Computed values

Compound, Space group, Case, Theory, Remark, Maximum zone-center phonon frequency (no LO-TO splitting) [cm⁻¹]
ordered Zn₀.₅Hg₀.₅S, Pmn2₁, -1.5% biaxial strain in the (001) plane, PBEsol, without LO-TO splitting, 330
Sn₂VS₃Se₃, P3m1, at 1 GPa, rVV10, without LO-TO splitting, 322
Ba₂SrRuO₆, I4/m, -0.5% biaxial strain in the (001) plane, r2SCAN, not the ground state; without LO-TO splitting, 740
beta-PdCu, -, at 8 GPa, r2SCAN, without LO-TO splitting, 234
ordered Zn₀.₂Hg₀.₈S₀.₂Se₀.₈, Imm2, on the lattice of ZnCd4SSe4, PBEsol, without LO-TO splitting, 263
AcInS₂, P2₁/m, -, r2SCAN, without LO-TO splitting, 276
CoSn, P2₁/m, on the lattice of AuSn, PET-OMat-S (machine-learned potential), without LO-TO splitting, 249
Sc₄GeSe₂S, P2/m, -, r2SCAN, without LO-TO splitting, 293
CaOsRuO6, P312, -, PBEsol, "doubtful: the cells may be in different spin or electronic states, so their differences needn't come from the stated change; without LO-TO splitting", 635
Ba₂Nb₂O₇, C2/m, at 12 GPa, HSE06, without LO-TO splitting, 888
ordered NaBr₀.₂I₀.₈, I4/mmm, -, r2SCAN, without LO-TO splitting, 185
CaMo₂O₅, P2₁/m, -1.5% biaxial strain in the (100) plane, PBEsol, doubtful: it relaxed to a cell whose proportions differ from the given one's by over 8%; without LO-TO splitting, 842